Computed values

Calculations on a Zn atom (neighbours O at 1.91, 1.93 and 1.98 Å; H at 1.80 Å; nearest metal Zn at 2.75 Å; 1.8 Å from the defect) at an O vacancy holding two H (charge +2; as one H on metal and a hydroxyl; the missing O was bonded to 4 Zn; nearest metals Zn at 1.7 Å, Zn at 2.0 Å, Zn at 2.2 Å, Zn at 2.6 Å and In at 3.1 Å) in amorphous indium zinc oxide with an atomic In:Zn ratio of 1:5 with r²SCAN (remark: such values missed their lab check; a learned potential made the glass; includes a lasting rearrangement of the glass) yield a nuclear quadrupole coupling constant C_Q of ⁶⁷Zn of 22.6 MHz and an asymmetry parameter η of the electric field gradient tensor of 0.17.